| Compound | Space group | System | Functional | Remark | Result |
|---|---|---|---|---|---|
| AgCuS (silver copper sulfide) | Pnma | Ag vacancy hopping, ion charge: 1, path: the easiest | r2SCAN on a learned potential's paths | - | migration barrier E_m 0.03 eV |
| ordered ferroelectric Hf0.5Zr0.5O2 | - | K_i migration, charge state +1 | RPA+ on HSE06's orbitals | this method missed its lab check | migration barrier along [0 0 1] 1.62 eV |
| zircon-type hafnium silicate | I4_1/amd | As_i migration, charge state +3 | HSE06 hybrid DFT | - | barrier to long-range migration in three dimensions 1.42 eV |
| scheelite-type yttrium orthovanadate | - | Y vacancy hopping, ion charge: 3, path: the easiest | HSE06 on a learned potential's paths | - | migration barrier E_m 2.69 eV |
| rock-salt magnesium oxide | Fm-3m | H_i migration, charge state +1 | r2SCAN meta-GGA | - | barrier to long-range migration in three dimensions 0.34 eV |
| zinc-blende boron arsenide | - | Au_i migration, charge state -1 | r2SCAN meta-GGA | this method missed its lab check | activation energy for migration in the (1 1 -1) plane 1.71 eV |
| K2S3 (potassium trisulfide) | Cmc2_1 | K_i migration, ion charge: 1, path: the easiest | r2SCAN+rVV10 on a learned potential's paths | - | migration barrier E_m 0.25 eV |
| zinc-blende cadmium telluride | F-43m | Zr_i migration, charge state +4 | HSE06 hybrid DFT | - | barrier to long-range migration in three dimensions 1.66 eV |
| corundum aluminum oxide | - | O vacancy hopping, charge state +2 | CCSD(T) embedded in RPA+ | not checked against measurements | migration barrier for a second-nearest-neighbor hop of 2.62 Å 1.96 eV |
| polar orthorhombic hafnia | - | O vacancy hopping, charge state +2 | CCSD(T) embedded in RPA+ | not checked against measurements | migration energy for a nearest-neighbour jump of 2.52 Å 0.59 eV |
| hexagonal boron nitride | - | Ni_i migration, charge state 0 | r2SCAN meta-GGA | this method missed its lab check | activation energy for migration in the (0 0 1) plane 0.03 eV |
| zinc-blende gallium arsenide | F-43m | Cl_i migration, charge state -1 | HSE06 hybrid DFT | - | barrier to long-range migration in three dimensions 0.89 eV |
| Sr3Sn2O7 | Cmcm | O_i migration, path: the easiest | r2SCAN on a learned potential's paths | - | migration barrier E_m 1.18 eV |
| InGaZnO4 | - | W migration by the interstitial mechanism, ordered crystalline, charge +4 | RPA+ on HSE06's orbitals | In r2SCAN a form with the displaced host atom further from the guest, or the host further rearranged, lies up to 0.8 eV below the lowest compact form; this method missed its lab check | migration barrier along [0 1 0] 1.25 eV |
| YF3 | Pnma | Sb migration by the interstitial mechanism, orthorhombic, charge +3 | r2SCAN meta-GGA | - | migration barrier along [0 1 0] 1.29 eV; upper bound to the energy barrier for migration in three dimensions 1.86 eV |
| δ-Pd2Al3 | - | Al_i migration, path: the easiest | r2SCAN on a learned potential's paths | - | migration barrier E_m 0.58 eV |